Calculated properties

Formula & Symmetry & System & Theory & Remark & Result \\
\hline
IrSi & Pnma & Si on Ir's site paired with one Ir vacancy & r²SCAN & this method missed its lab check on diffusion in compounds; the perfect crystal would probably distort at 0 K; a lower path may exist; the crystal distorts easily, so it may depend on the cell; may not be converged with the cell's size & E_a for diffusion ∥ a, including the formation energy, stoichiometric material at 300 °C 8.44 eV; total diffusion barrier along the b axis including defect formation, at stoichiometry and 300 °C 7.49 eV; activation energy for diffusion along c (formation + migration), stoichiometric crystal at 300 °C 8.24 eV \\
nickel disilicide (NiSi2) & Fm-3m & Ni_Si–V_Si defect complex & GGA-PBEsol & the same calculation in r2SCAN missed its lab check on diffusion in compounds; which defect holds an off-stoichiometry is unsure & activation enthalpy of diffusion, ΔH_f + ΔH_m, at stoichiometry and 300 °C 3.30 eV \\